Computed values

We ran GW (G0W0@r2SCAN) on HIrS₂ (space group Pmn2₁) and found that its computed smallest direct gap is 1.618 eV and its median energy of the optical transitions is 4.602 eV.

When Bi₂YS₄Cl (space group C2/m) (at a pressure of 0.5 GPa) is calculated with r2SCAN, the lattice constant a is 12.76 Å, the lattice constant b is 3.970 Å, the lattice constant c is 8.497 Å, the density is 5.688 g/cm³, the mean distance to the nearest neighbour is 2.763 Å and the shortest distance from S to its first shell of neighbours is 2.679 Å.

We ran r2SCAN on Lu₃CuO₆ (space group P1̄) (uniaxial strain ∥ [010]: +3%, transverse dimensions constant) and found that its energy relative to the unstrained cell is 10.96 meV/atom and its uniaxial stress, positive in tension is 10.29 GPa.

We ran DD-RSH-CAM on C₄H₁₀N₂S₄ (space group P2₁/c) (+4.5% [010]/[001] shear strain) and found that its computed band gap is 2.51 eV.

We ran WC on MnAu₂Ag₆ (space group P1̄) (ε_[100] = -2%, uniaxial) and found that its density of states within about 0.2 eV of the Fermi level is 0.358 states/eV per atom, its spin polarisation near the Fermi level is -20.05 % and its largest spin moment on one atom is 4.009 μB.

We ran r2SCAN on CaAuAl₄Ge₂ (space group R3̄m) and found that its volume is 20.2 Å³/atom.

We ran PET-MAD-S 1.6 (machine-learned potential) on SrCu₄Sn₂ (space group I4/mcm) (biaxially strained by +2.4% in the (001) plane, cell otherwise fixed) and found that its energy relative to the unstrained cell is 10.91 meV/atom and its mean in-plane stress, positive in tension is 3.726 GPa.

When CaPbCl₄ (space group C2/m) is calculated with rSCAN (remark: doubtful: it includes the strain energy of another functional's geometry), the energy of formation is -2.01 eV/atom.